Simulation summary

formula	system	theory	remark	harmonic wavenumber [cm-1]
α-cristobalite SiO2(101) with 4.9 single silanols per nm²	band of the Si-O stretch of O bonded to Hf and Si (mixed with the Hf-O stretch of O bonded to Hf and Si; one mode per cell) at the reacting site after the step O-H* + HfCp2Cl2 → O-Hf(C5H5)2Cl* + HCl, 1.6 nm² cell	DFT (PBEsol)	such values missed their lab check in r2SCAN+rVV10; the product may have lower forms	1025